First-principles data

## lithium superoxide (LiO2) [P4/mbm, No. 127]
r²SCAN results
shear modulus G: 29 GPa
Young's modulus: 78 GPa

## Gd3O7Ru [Cmc21, No. 36]
r²SCAN results
shear modulus G: 74 GPa
Young's modulus: 188 GPa

## SnSiSe4 [I-42m]
r2SCAN+rVV10 results
shear modulus G: 13 GPa
Young's modulus: 33 GPa

## Al2P4SnZn [I-4, No. 82]
r²SCAN results
shear modulus G: 48 GPa
Young's modulus: 120 GPa